First-principles data

DD-PBE0 on HSE06 geometries run on polar orthorhombic hafnium oxide (space group Pca2_1), pair made of silicon substituting for hafnium and titanium substituting for hafnium, charge +1, spin 1/2, about C1 symmetry, nucleus: Ti with 6 O at 1.84 to 2.24 Å, part of the defect, 5.13 Å from the atom with the most spin (remark: not checked against measurements; a lower, rearranged state exists; the electron may be partly the host's own) finished: CQ(⁴⁷Ti) = 24.5 MHz
HSE06 run on tetragonal strontium titanate, gold substituting for titanium, charge -2, spin 1/2, about C1 symmetry, nucleus: Ti with 6 O at 1.84 to 2.09 Å, 3.92 Å from the atom with the most spin (remark: not checked against measurements; this charge is never the stable one; some of the distortion may be the host's own) finished: CQ(⁴⁷Ti) = -27.9 MHz, quadrupolar asymmetry parameter ηQ = 0.44
PBEsol on HSE06 geometries run on rutile (titanium dioxide), pair made of aluminum substituting for titanium and a hydrogen interstitial, charge -1, spin 1/2, about C1 symmetry, nucleus: Ti with 6 O at 1.87 to 2.05 Å, 2.89 Å from the atom with the most spin (remark: not checked against measurements) finished: CQ(⁴⁷Ti) = 16.9 MHz
r2SCAN on HSE06 geometries run on wurtzite AlN (space group P63mc), Li on Al's site next to Ti on Al's site, charge 0, spin 1/2, about Cs symmetry, nucleus: Ti with 4 N at 1.84 to 1.93 Å, part of the defect, 4.97 Å from the atom with the most spin (remark: not checked against measurements) finished: CQ(⁴⁷Ti) = -12.4 MHz
r2SCAN on HSE06 geometries run on beta-silicon nitride (space group P6_3/m), pair made of carbon substituting for silicon and titanium substituting for silicon, charge -1, spin 1/2, about Cs symmetry, nucleus: Ti with 5 N at 1.93 to 2.42 Å, part of the defect and with the most spin (remark: not checked against measurements) finished: CQ(⁴⁷Ti) = -27.8 MHz
DD-PBE0 on HSE06 geometries run on monoclinic zirconia, pair made of silicon substituting for zirconium and titanium substituting for zirconium, charge +1, spin 1/2, about C1 symmetry, nucleus: Ti with 6 O at 1.81 to 2.29 Å, part of the defect, 4.85 Å from the atom with the most spin (remark: not checked against measurements; a lower, rearranged state exists) finished: CQ(⁴⁷Ti) = 33.7 MHz
PBEsol on HSE06 geometries run on 4H-SiC (space group P63mc), P on C's site next to Ti on Si's site, 4H polytype, charge 0, spin 1/2, on the quasi-cubic site of C and the quasi-cubic site of Si, about Cs symmetry, nucleus: Ti with 4 C at 1.97 to 2.40 Å, 1 P at 2.36 Å and 1 Si at 2.63 Å, part of the defect and with the most spin (remark: not checked against measurements; not fully relaxed) finished: CQ(⁴⁷Ti) = -16.1 MHz
r2SCAN on HSE06 geometries run on magnesium oxide, pair made of sodium substituting for magnesium and titanium substituting for magnesium, charge -1, spin 1, about C2v symmetry, nucleus: Ti with 6 O at 2.13 to 2.20 Å, part of the defect and with the most spin (remark: not checked against measurements) finished: CQ(⁴⁷Ti) = -36.2 MHz
DD-PBE0 on HSE06 geometries run on HfSiO4 (space group I41/amd), Al on Si's site next to Ti on Hf's site, charge +2, spin 3/2, about C1 symmetry, nucleus: Ti with 7 O at 1.93 to 2.30 Å, part of the defect, 4.64 Å from the atom with the most spin (remark: not checked against measurements; the sign means little, as η is near 1) finished: CQ(⁴⁷Ti) = -35.3 MHz